substrate-free 1L-WSi2N4 with one adsorbed N atom was studied in DFT-HSE06 (remark: not checked against measurements), where its formation energy when neutral (from N2 gas) equals 4.89 eV.
the Ti_W defect in freestanding single-layer 2H-WS2 at +2% biaxial strain was studied in DFT-HSE06 (remark: not checked against measurements), where its formation energy when neutral (from hcp Ti and bcc W) equals -0.62 eV.
Within rev-vdW-DF2, W substituting for Hf next to a S vacancy in free-standing monolayer 1T-HfS2 (remark: depends on the cell's size; a lower bound, as the guest's own compounds aren't counted; not checked against measurements) is found to have a formation energy when neutral (Hf-rich, with W from bcc W) of 4.54 eV and a formation energy when neutral (S-rich, with W from bcc W) of 2.18 eV.
Within rev-vdW-DF2, the cross-layer C_TeV_Te complex in suspended monolayer 2H-MoTe2 (remark: not checked against measurements) is found to have a formation energy when neutral (from graphite and solid Te) of 3.44 eV.
Within rev-vdW-DF2, Pb substitutional at the W site of freestanding single-layer 2H-WSe2 (remark: not checked against measurements) is found to have a formation energy when neutral (from fcc Pb and bcc W) of 5.15 eV.
O on B's site beside O on N's site in free-standing monolayer h-BN was studied in rev-vdW-DF2 (remark: the same atoms are lower as another defect; depends on the cell's size; a lower bound, as the guest's own compounds aren't counted; not checked against measurements), where its formation energy when neutral (B-rich, with O from O2 gas) equals 0.40 eV and its formation energy when neutral (N-rich, with O from O2 gas) equals 0.40 eV.
F at the Se site of monolayer SnSe in its puckered, phosphorene-type phase (free-standing) was studied in rev-vdW-DF2 (remark: a carrier spreads over the cell; its spin or shape changed in this method; a lower bound, as the guest's own compounds aren't counted; not checked against measurements), where its formation energy when neutral (Sn-rich, with F from F2 gas) equals -2.36 eV and its formation energy when neutral (Se-rich, with F from F2 gas) equals -1.67 eV.
Ca on Mo's site in free-standing monolayer 2H-MoS2 was studied in rev-vdW-DF2 (remark: not checked against measurements), where its formation energy when neutral (from fcc Ca and bcc Mo) equals 3.00 eV.
Se on S's site in free-standing monolayer PdS2 (pentagonal) was studied in DFT-HSE06 (remark: a hybrid suits the metal reservoir poorly; not checked against measurements), where its formation energy when neutral (from solid Se and α-S) equals 0.05 eV.
Within rev-vdW-DF2, GaSe (monolayer, freestanding) with CH in place of one selenium atom (remark: a lower bound, as the guest's own compounds aren't counted; not checked against measurements) is found to have a formation energy when neutral (Ga-rich, with C from graphite and H from H2 gas) of 1.72 eV and a formation energy when neutral (Se-rich, with C from graphite and H from H2 gas) of 2.78 eV.